Calculated properties

Calculations on the gas-phase reaction Ge(NMe2)(OiPr)3 → Ge(OiPr)3 + NMe2 with r2SCAN-D4//PBE0-D3(BJ) (remark: not checked against measurements) yield a bond-breaking enthalpy at 298 K of 283.3 kJ mol⁻¹.
With LAK + Boltzmann transport with a constant mean free path, we obtain for ScNi intermetallic (space group Pm3̄m) (r2SCAN structure) (remark: the same calculation in r2SCAN missed its lab check) an apparent carrier concentration from the magnitude of the mean Hall coefficient at 295 K of 20.0 ×10²² cm⁻³ and a μ_Hall/ℓ (T = 295 K, MFP ℓ in nm) of 0.437 cm² V⁻¹ s⁻¹.
With r²SCAN, we obtain for interstitial hydrogen near the interface between amorphous ZrO₂ and the underlying amorphous Al₂O₃ (2.7 Å into the amorphous Al2O3 from interface 1, bonded to 1 O at charge +1, bonded to 1 Al at charge -1) (remark: one site in one model; the same calculation in HSE06 missed its lab check) an effective correlation energy U for defect charge q = 0 of -3.09 eV.
Calculations on gaseous CdI (name: cadmium monoiodide) with r2SCAN-D4//ωB97X-D3(BJ) (remark: not checked against measurements; probably a little low, as the bonds to iodine come out too short) yield a vertical electron affinity EA_v of 2.00 eV and a vertical detachment energy (VDE) of the anion of 2.55 eV.
Calculations on detachment of acac from SiH₂ in SiH₂OC(CH₃)(CHC(CH₃)(O))* on Cu(111), with both fragments remaining adsorbed (acac: acetylacetonate) with rev-vdW-DF2 (remark: this method missed its lab check) yield an energy barrier for the surface reaction from the adsorbed initial state of 0.82 eV.
Calculations on a surface Al atom (bonded to 4 N; 0.8 Å below the surface's top heavy atom; one of 6 alike) of bare AlN(10-10) with HSE06 ΔSCF on r2SCAN+rVV10 geometries (remark: its lab check passed, but had no case like this) yield a ΔEB(Al 2p3/2) relative to the substrate line of -0.38 eV.
Calculations on the gas-phase dissociative electron attachment e⁻ + NHEt → C2H5⁻ + NH (parent molecule: ethylaminyl radical) with B2GP-PLYP-D3(BJ)//ωB97X-D3(BJ) (remark: not checked against measurements) yield a thermodynamic threshold energy at 0 K of 3.59 eV.
Calculations on gaseous MoF (name: molybdenum monofluoride) with ωB97M-V//ωB97X-D3(BJ) (remark: not checked against measurements; a ground state's spin is unsure) yield an EA (adiabatic) of 0.88 eV and a vertical detachment energy (VDE) of the anion of 0.89 eV.
Calculations on an O atom (of a hydroxyl; neighbours Ga at 1.97 Å (which has 5 O), Zn at 2.04 Å (5 O); H at 0.974 Å; 0.97 Å from the defect) at interstitial H (charge -1; as a hydroxyl; nearest metals Ga at 2.4 Å, Zn at 2.4 Å, Ga at 2.7 Å, Ga at 2.8 Å and Ga at 2.8 Å) in amorphous Ga-Zn mixed oxide with a molar Ga-to-Zn ratio of 1:1 with r²SCAN (remark: not checked against measurements; a learned potential made the glass; metals trap two of the electrons, and in HSE06 such forms are almost never as stable as charge +1; includes a lasting rearrangement of the glass; without the cell's charged background, about 0.2 eV higher per unit of positive charge; with the core hole its sign may differ) yield an initial-state O 1s core-level binding energy shift relative to the O average in the defect-free film of 0.11 eV and an O 1s binding energy shift without final-state effects, relative to the same atom in the absence of the defect of 0.36 eV.
Calculations on an O atom (bonded to 2 In and 1 Zn; 3.48 Å from the defect) at an O vacancy (charge +2; the missing O was bonded to 2 In and 2 Zn; nearest metals In at 2.4 Å, Zn at 2.7 Å, In at 2.8 Å, Zn at 3.2 Å and In at 3.6 Å) in amorphous InGaZnO_x (In/Ga/Zn molar ratio 2/1/2) with HSE06 on r2SCAN geometries (remark: such values missed their lab check; a learned potential made the glass; includes a lasting rearrangement of the glass) yield a nuclear quadrupole coupling constant C_Q of ¹⁷O of -4.50 MHz.
With LDA on r2SCAN geometries, we obtain for slip by 1/3[11̄00] on the (0001) plane in beryllium oxide BeO (space group P6₃mc) (in the glide set, under 3% compressive strain along the plane's normal, counting the work against that constant stress) (remark: not checked against measurements) an unstable SFE with out-of-plane relaxation only of 2065 mJ/m² and a generalised stacking fault energy at complete slip, with relaxation restricted to the normal direction of 86.3 mJ/m².
With optB88-vdW//rev-vdW-DF2, we obtain for Mo(cyclo[CCHCHCHCH])/Mo(110) (remark: the same calculation in rev-vdW-DF2 missed its lab check) a reaction energy of formation from solid molybdenum, gaseous CH₄ and gaseous H₂ of 5.11 eV.
With PBEsol on HSE06 geometries, we obtain for interstitial Ni in 4H-SiC (space group P63mc) (4H polytype, charge +1, spin 1/2, about Cs symmetry, nucleus: Si with 4 C at 1.85 to 2.06 Å and 1 Ni at 2.22 Å, 2.22 Å from the atom with the most spin, mean of 2 alike) a net spin within the atom's Voronoi cell of 0.009 electrons.
Calculations on interstitial Co in diamond cubic Si (space group Fd-3m) (net spin 2 μB at charge +1 and 1 μB at charge 0) with HISS + one-dimensional multiphonon theory with HSE06 coupling (remark: the spin is unsure; a lower electronic state was found; one charge would lose its carrier to a band; other routes probably dominate; such values missed their lab check badly, and real capture can be far faster) yield a direct nonradiative multiphonon electron capture cross section at T = 300 K, initial charge state +1 of 4.8e-17 cm².
Calculations on a Zn atom (bonded to 4 O; 3.51 Å from the defect) at an O vacancy holding one H (charge -1; as H on metal; the missing O was bonded to 1 Ga and 3 Zn; nearest metals Zn at 2.0 Å, Ga at 2.0 Å, In at 2.1 Å, Zn at 2.8 Å and Ga at 2.9 Å) in InGaZnO₄ quenched into the amorphous state at 3 K ps⁻¹ with LAK on r2SCAN geometries (remark: such values missed their lab check; a learned potential made the glass; metals trap two of the electrons, and in HSE06 such forms are almost never as stable as charge +1; the sign means little, as η is near 1) yield a C_Q (e²qQ/h) of ⁶⁷Zn of 15.5 MHz.
Calculations on a Ga atom (bonded to 4 O at 1.82 to 1.85 Å) in amorphous Ga-Zn mixed oxide with a molar Ga-to-Zn ratio of 5:1 (defect-free, quenched sample 1) with r²SCAN (remark: such values missed their lab check; a learned potential made the glass) yield a ⁷¹Ga C_Q of 17.1 MHz and an asymmetry parameter η of the electric field gradient tensor of 0.17.
Calculations on gaseous Si(NsBu2) (name: (di-sec-butylamido)silicon) with ωB97X-D3(BJ) yield a R_Si–N of 1.708 Å.
With ωB97X-D3(BJ), we obtain for gaseous RhCl(OH) (name: chloro(hydroxo)rhodium) a Hirshfeld charge of the rhodium atom of 0.49 e, a Hirshfeld charge of the chlorine atom of -0.28 e, a Hirshfeld charge on the hydroxyl group of -0.21 e, a spin population (Hirshfeld) of the rhodium atom of 2.37, a spin population (Hirshfeld) of the chlorine atom of 0.27 and a Hirshfeld spin on the coordinated OH group of 0.36.
Calculations on monoclinic (P21/c) HfO2 with Be on 9.38% of the cation sites and compensating vacancies on 4.69% of the O sites (stress-free, one quasi-random Hf29Be3O61 cell) with r2SCAN+rVV10 yield a tr(ε^S)/3 (static, relative) of 15.8, a smallest principal component of the clamped static dielectric tensor of 13.9, a middle eigenvalue of the static dielectric tensor at fixed strain of 16.4 and a largest principal static εr at constant strain of 17.2.
Calculations on Fe substituting for Si (FeSi) in titanium silicide TiSi₂ (space group Fddd) (rich limits set by the pure elements or spontaneous vacancies, ignoring other compounds) with RPBE on r2SCAN geometries (remark: not checked against measurements) yield a dissolution energy of Fe from bulk Fe (Ti-rich) of 0.58 eV and a dissolution energy of Fe from bulk Fe (Si-rich) of 1.36 eV.
With DD-r2SCAN, we obtain for a Ga-site vacancy neighboring Ge substituting for Ga (VGa–GeGa) in gallium nitride GaN (in its lowest form at each charge) (remark: not checked against measurements) a lowest eigenvalue of the elastic dipole tensor in charge state -2, with the Fermi level at the VBM (positive for lattice expansion) of 0.9 eV, an intermediate principal value of the elastic dipole tensor (positive = expansive) for charge state -2, Fermi level at the VBM of 1.4 eV and a maximum principal elastic dipole, charge -2, EF − E_VBM = 0 (positive for expansion) of 5.4 eV.
With r²SCAN, we obtain for Si on Y's site in cubic Y2O3 (space group Ia-3) (in its lowest form at each charge) (remark: not checked against measurements) a lowest eigenvalue of the elastic dipole tensor in charge state +1, with the Fermi level at the VBM (positive for lattice expansion) of -13.5 eV, an intermediate principal value of the elastic dipole tensor (positive = expansive) for charge state +1, Fermi level at the VBM of -12.8 eV and a maximum principal elastic dipole, charge +1, EF − E_VBM = 0 (positive for expansion) of -8.2 eV.
Calculations on Ge in place of one Si atom 4.5 Å below the Si-terminated hexagonal MoSi2(10-11) surface with RPBE on rescaled rev-vdW-DF2 geometries (remark: the same calculation in rev-vdW-DF2 missed its lab check on pure metals) yield a substitutional formation energy E_form (Ge supplied by solid germanium, Si removed to solid silicon) of 0.72 eV.
Calculations on the gas-phase dissociative electron attachment e⁻ + SiH2(tBu) → SiH(tBu) + H⁻ with ωB97M-V//ωB97X-D3(BJ) (remark: not checked against measurements) yield a thermodynamic threshold energy at 0 K of 1.99 eV.